Computed values

[r²SCAN+rVV10] perovskite superlattice with BaTiO3 and BaSnO3 layered parallel to the (001) plane, 2 and 2 cation planes in turn, stress-free, space group Amm2, pseudocubic axes a ≤ b (remark: not checked against measurements): cell parameter a = 4.092 angstrom, b-axis length = 4.092 angstrom, c = 4.028 angstrom, formula unit volume Vfu = 67.46 Å^3, mean bridging-anion bond angle between neighbouring octahedra = 175.2 degrees, largest deviation of α, β or γ from 90° = 0.2 degrees
[LDA] In-doped layered hexagonal GaN (8.33% of cation sites, layers held flat), epitaxially strained to the (0001) plane of the wurtzite phase at 0% biaxial strain, single Ga44In4N48 SQS (remark: not checked against measurements): unit-cell parameter a = 3.182 angstrom, lattice parameter c = 5.087 angstrom
[PBEsol] Mg-W co-doped h-BN-like GaN (6.25% Mg, 2.08% W of cation sites), constrained to be planar, fully relaxed Ga44Mg3WN48 supercell, one special quasi-random structure (remark: not checked against measurements): unit-cell parameter a = 3.328 angstrom, lattice parameter c = 4.687 angstrom
[r²SCAN+rVV10] rock salt Zn0.67Mg0.33O with S on 2.08% of the anion sites, fully relaxed Zn32Mg16O47S supercell, one special quasi-random structure (remark: not checked against measurements): unit-cell parameter a = 4.256 angstrom
[r²SCAN+rVV10] Y-doped layered hexagonal AlN (33.3% of cation sites, layers held flat), epitaxially strained to the (0001) plane of the wurtzite phase at +2% biaxial strain, single Al32Y16N48 SQS (remark: not checked against measurements): unit-cell parameter a = 3.413 angstrom, lattice parameter c = 4.739 angstrom
[r²SCAN] polar orthorhombic (Pca21) ZrO2 with Ca on 6.25% of the cation sites and compensating vacancies on 3.12% of the O sites, (111) layer biaxially strained by 0%, one Zr30Ca2O62 quasirandom cell, no configurational averaging (remark: not checked against measurements; the polar phase is strongly distorted): unit-cell parameter a = 5.235 angstrom, b-axis lattice constant = 5.106 angstrom, lattice parameter c = 5.159 angstrom
[r²SCAN+rVV10] anatase TiO2 with 2 Y for Ti and 1 W for Ti in 16 formula units, lowest arrangement found, stress-free, space group P1, the ideal anatase cell's axes a ≤ b (remark: not checked against measurements): cell parameter a = 3.774 angstrom, b-axis length = 3.845 angstrom, c = 10.028 angstrom, formula unit volume Vfu = 36.37 Å^3, largest deviation of α, β or γ from 90° = 0.2 degrees
[PBEsol] Ge-alloyed SrHfO3 perovskite with 1 Ge on the Hf sublattice per 8 formula units, relaxed to zero stress, P-1 symmetry, referred to the pseudocubic cell with a ≤ b ≤ c (remark: not checked against measurements; functionals give different space groups): cell parameter a = 4.037 angstrom, b-axis length = 4.041 angstrom, c = 4.043 angstrom, formula unit volume Vfu = 65.96 Å^3, mean bridging-anion bond angle between neighbouring octahedra = 159.1 degrees, largest deviation of α, β or γ from 90° = 0.1 degrees
[HSE06] La,H-codoped polar orthorhombic Hf0.5Zr0.5O2 (Pca2₁) with La on 6.25% of cation sites and H on 3.12% of anion sites, fully relaxed Hf15Zr15La2O62H2 supercell, one special quasi-random structure (remark: not checked against measurements): unit-cell parameter a = 5.283 angstrom, b-axis lattice constant = 5.076 angstrom, lattice parameter c = 5.109 angstrom
[r²SCAN] Sr-Si co-doped h-BN-like GaN (8.33% Sr, 8.33% Si of cation sites), constrained to be planar, fully relaxed Ga40Sr4Si4N48 supercell, one special quasi-random structure (remark: not checked against measurements): unit-cell parameter a = 3.386 angstrom, lattice parameter c = 4.686 angstrom
[r²SCAN+rVV10] Y,H-codoped polar orthorhombic ZrO2 (Pca2₁) with Y on 6.25% of cation sites and H on 3.12% of anion sites, fully relaxed Zr30Y2O62H2 supercell, one special quasi-random structure (remark: not checked against measurements): unit-cell parameter a = 5.277 angstrom, b-axis lattice constant = 5.074 angstrom, lattice parameter c = 5.104 angstrom
[r²SCAN+rVV10] Mg-Zr co-doped h-BN-like AlN (8.33% Mg, 8.33% Zr of cation sites), constrained to be planar, epitaxially strained to the (0001) plane of the wurtzite phase at +3% biaxial strain, single Al40Mg4Zr4N48 SQS (remark: not checked against measurements): unit-cell parameter a = 3.269 angstrom, lattice parameter c = 4.340 angstrom
[r²SCAN+rVV10] Be-Hf co-doped h-BN-like AlN (25% Be, 25% Hf of cation sites), constrained to be planar, fully relaxed Al24Be12Hf12N48 supercell, one special quasi-random structure (remark: not checked against measurements): unit-cell parameter a = 3.328 angstrom, lattice parameter c = 4.370 angstrom
[PBEsol] Al,H-codoped polar orthorhombic HfO2 (Pca2₁) with Al on 3.12% of cation sites and H on 1.56% of anion sites, fully relaxed Hf31AlO63H supercell, one special quasi-random structure (remark: not checked against measurements): unit-cell parameter a = 5.226 angstrom, b-axis lattice constant = 5.004 angstrom, lattice parameter c = 5.024 angstrom
[LDA] Cd-doped layered hexagonal ZnO (25% of cation sites, layers held flat), epitaxially strained to the (0001) plane of the wurtzite phase at 0% biaxial strain, single Zn36Cd12O48 SQS (remark: not checked against measurements): unit-cell parameter a = 3.278 angstrom, lattice parameter c = 4.824 angstrom
[LDA] rock salt GaN with Be on 4.17% of the cation sites and Ge on 4.17% of the cation sites, stress-free, one quasi-random Ga44Be2Ge2N48 cell (remark: not checked against measurements): unit-cell parameter a = 4.181 angstrom
[r²SCAN+rVV10] NaTaO3 perovskite, (110) film, biaxial ε∥ = -2%, SG Pnma, pc axes a ≤ b (remark: not checked against measurements): cell parameter a = 3.859 angstrom, b-axis length = 3.859 angstrom, c = 3.790 angstrom, formula unit volume Vfu = 56.41 Å^3, mean bridging-anion bond angle between neighbouring octahedra = 152.9 degrees, largest deviation of α, β or γ from 90° = 2.0 degrees
[LDA] Hf0.75Zr0.25O2:Ti (Pca2₁, Ti on 6.25% of cation sites), fully relaxed Hf23Zr7Ti2O64 supercell, one special quasi-random structure (remark: not checked against measurements): unit-cell parameter a = 5.177 angstrom, b-axis lattice constant = 4.966 angstrom, lattice parameter c = 4.990 angstrom
[HSE06] wurtzite GaN with Sr on 8.33% of the cation sites and Hf on 8.33% of the cation sites, stress-free, one quasi-random Ga40Sr4Hf4N48 cell (remark: not checked against measurements): unit-cell parameter a = 3.285 angstrom, lattice parameter c = 5.262 angstrom
[LDA] Zn-W co-doped h-BN-like GaN (37.5% Zn, 12.5% W of cation sites), constrained to be planar, fully relaxed Ga24Zn18W6N48 supercell, one special quasi-random structure (remark: not checked against measurements; an electronic state is unsure): unit-cell parameter a = 3.310 angstrom, lattice parameter c = 4.716 angstrom
[r²SCAN+rVV10] zinc blende AlN with Mg on 6.25% of the cation sites and compensating vacancies on 2.08% of the N sites, stress-free, one quasi-random Al45Mg3N47 cell (remark: not checked against measurements): unit-cell parameter a = 4.393 angstrom
[LDA] (Mg, Zr)-codoped Al0.75Sc0.25N in the rocksalt structure (8.33% and 8.33% of cation sites, respectively), fully relaxed Al28Sc12Zr4Mg4N48 supercell, one special quasi-random structure (remark: not checked against measurements): unit-cell parameter a = 4.214 angstrom